CoNiTe2O2 (P4mm), +1.2% biaxial strain in the (001) plane | GGA-PBEsol | lattice constant a 3.739 Å | lattice constant c 7.494 Å | density 6.416 g/cm³ | mean distance to the nearest neighbour 2.102 Å | shortest distance from Ni to its first shell of neighbours 1.924 Å | longest distance from Ni to its first shell of neighbours 1.924 Å
Pt4Si3Ge (Pm, no. 6), uniaxial [001] strain of -3% | r2SCAN+rVV10 | density of states within about 0.2 eV of the Fermi level 0.219 states/eV per atom | energy relative to the unstrained cell 8.492 meV/atom | uniaxial stress, positive in tension -5.911 GPa
VTaCN (P31m, no. 157) | HSE06 hybrid DFT | density of states within about 0.4 eV of the Fermi level 0.295 states/eV per atom
Pb4S2SeTe (P4mm, no. 99), uniaxially strained by +4.5% along [100], zero transverse strain | HSE06 hybrid DFT | calculated band gap 0.5 eV
IrPd (R-3m, no. 166) | rSCAN | resistivity times mean free path, ρλ (in the basal plane) 4.811 10⁻¹⁶ Ω m² | resistivity times mean free path, ρλ (along c) 4.475 10⁻¹⁶ Ω m²
KHCl2 (I4/mcm, no. 140) | HSE06 hybrid DFT | calculated smallest direct gap 6.944 eV
RhPtNiAl3 (P3m1, no. 156), -4.5% (0001) biaxial strain | HSE06 hybrid DFT | calculated band gap 0.0 eV
MgAgAl4 (C2/m, no. 12), (001) plane strained biaxially by +2.4%, remaining dimensions unchanged | GGA-PBEsol | lowest optical phonon at the zone centre (negative if imaginary) 69.19 cm⁻¹
SrSnS2 (R-3m, no. 166) | vdW-DF2 | formation energy -1.5 eV per atom
MgHgBe2Te4 (P3m1, no. 156) | GGA-PBEsol | mean electron effective mass 0.12 electron masses
Fe3GeAl2 (P4/mmm, no. 123) | GGA-PBEsol | density 7.110 g/cm³ | mean distance to the nearest neighbour 2.440 Å | lattice constant a 2.847 Å | lattice constant c 8.475 Å | mean distance from the Ge site to its 8 nearest neighbours 2.424 Å
BiCuSeO (P4/nmm, no. 129), -0.75% (001) biaxial strain | r2SCAN meta-GGA | energy relative to the unstrained cell 0.933 meV/atom | mean in-plane stress, positive in tension -1.168 GPa
hexagonal close-packed Al, shear strain of +1.2% between the [1-100] and [0001] directions | EAM (force field) | energy relative to the unstrained cell 0.187 meV/atom | shear stress 0.297 GPa
Y2HfTi3Ir4 (C222, no. 21), uniaxial [100] strain of -1.6% | HSE06 hybrid DFT | volume 20 Å³ per atom
ScZnGaSi (Pmmm, no. 47) | DFT-LDA | volume 15 Å³ per atom
Sc2InAlN4 (R3m, no. 160), +1.5% (0001) biaxial strain | r2SCAN meta-GGA | lattice constant a 3.192 Å | lattice constant c 30.55 Å | density 5.317 g/cm³ | mean distance to the nearest neighbour 2.215 Å | shortest distance from N to its first shell of neighbours 2.140 Å | longest distance from N to its first shell of neighbours 2.332 Å